compound; symmetry; method; lattice constant a [Å]; lattice constant c [Å]; density [g/cm³]; mean distance to the nearest neighbour [Å]; shortest distance between two atoms [Å]; experiment
LaCu₂Ge₂; No. 139; PBE; 4.236; 10.25; 7.427; 2.633; 2.477; a = 4.265, c = 10.17 Å (CeAl2Ga2 type)